compound  symmetry  theory  shear modulus [GPa]  tensile modulus [GPa]
strontium tin iodide (Sr3SnI2)  Immm, no. 71  r²SCAN+rVV10  14  34
manganese titanium oxide (Mn2TiO6)  P4_2/mnm, no. 136  r²SCAN+U  123  314
LaPtN  P42/mmc  r²SCAN  38  103
sodium manganese iridium arsenide (NaMn3Ir2As)  P4/nmm, no. 129  r²SCAN  61  147
KNaLa2V2O8  P4/nmm, no. 129  r²SCAN  49  127
AgAl3As2S2  Pmc2_1, no. 26  r²SCAN  29  76
Ba3PO2N2H  C2/c, no. 15  r²SCAN  34  88
intermetallic Y3Zr2Sn2Bi  Cmcm, no. 63  r²SCAN  49  123